Computed values

[r²SCAN] Ti6MnP2 in P-62m: volume-specific absorption cross-section σ_abs/V of a small sphere in H₂O (400–700 nm) = 14 μm²/μm³, volume-specific absorption cross-section σ_abs/V of a small sphere in H₂O (700–1350 nm) = 3.8 μm²/μm³
[r²SCAN] Zr₄CN in I4₁md: stiffness matrix element C11 = 320 GPa, stiffness matrix element C12 = 89.8 GPa, stiffness matrix element C13 = 97.1 GPa, stiffness matrix element C33 = 337 GPa, stiffness matrix element C44 = 108 GPa, stiffness matrix element C66 = 50.5 GPa
[r2SCAN shifted to the HSE06 gap] RbCaZrF₇ in Cmcm: direct absorption edge (α = 1 μm⁻¹) = 9.29 eV, computed absorption threshold measured from the band-gap energy = 0.84 eV, direct absorption edge (α = 10 μm⁻¹) = 9.35 eV, direct contribution to the absorption coefficient at 589 nm = 0.00 per μm, ideal PCE at 0.5 μm absorber thickness (direct transitions only) = 0.0 %
[r2SCAN shifted to the HSE06 gap] CuP₃O₈ in C2/m: direct absorption edge (α = 1 μm⁻¹) = 4.73 eV, computed absorption threshold measured from the band-gap energy = 0.59 eV, direct absorption edge (α = 10 μm⁻¹) = 6.27 eV, direct contribution to the absorption coefficient at 589 nm = 0.00 per μm, ideal PCE at 0.5 μm absorber thickness (direct transitions only) = 0.0 %